First-principles data

According to r²SCAN, Zr4Se5S (#12) has a plasma energy ħω_p of 2.61 eV, a Fermi velocity vF (rms) of 4.91 ×10⁵ m/s, a product of resistivity and mean free path of 37.9 ×10⁻¹⁶ Ω m², a lowest plasma frequency ωp of 0.94 eV, a maximum Drude plasma frequency of 3.77 eV and a product of resistivity and electron mean free path along the most favourable axis of 19.3 ×10⁻¹⁶ Ω m².

According to r²SCAN, La2Cu6P5 (#139) has an avg. Im ε_inter for λ from 800 to 2500 nm of 27.

At the r²SCAN level, YMnGe3 (#194) shows an unscreened plasma energy of the conduction electrons of 3.64 eV, a minimum principal-axis bare plasma energy ħω_p,min of 3.28 eV, a lowest plasmon frequency of 16.70 eV, a solar-weighted absorptance of an optically thick sample of 42 %, a visible transmittance T_vis at a film thickness of 10 nm of 20 % and a spectral width of the hyperbolic regime of 0.00 eV.

According to r²SCAN, TiCu3Au4 (#51) has a calculated E_gap with SO coupling of 0.00 eV.

At the r²SCAN+rVV10 level, CsRbHCl (#160) shows a calculated band gap Eg of 3.6 eV.

At the r²SCAN level, SrRh2As2 (#129) shows an unscreened plasma energy of the conduction electrons of 4.12 eV, a minimum principal-axis bare plasma energy ħω_p,min of 2.59 eV, a lowest plasmon frequency of 16.77 eV, a localized surface plasmon resonance quality factor −ε1/ε2 at 633 nm of 0.34, a solar-weighted absorptance of an optically thick sample of 43 % and a visible transmittance T_vis at a film thickness of 10 nm of 39 %.

At the r²SCAN+rVV10 level, Bi8Te9 (#166) shows a modulus of rigidity of 19.0 GPa, a Young's modulus of elasticity of 47.5 GPa, a Poisson ratio of 0.25, a volumetric mass density of 7.88 g/cm^3, a K of 29.6 GPa and a universal anisotropy of 2.0.

At the r²SCAN+U level, SrLa3Cr4O12 (Cm) shows a principal EFG component Vzz at the Sr site of -3.80 ×10²¹ V/m², a quadrupole asymmetry parameter for strontium of 0.07, an abs(CQ) for Sr of 28.0 MHz and a max. NQR freq. (Sr) of 4.67 MHz.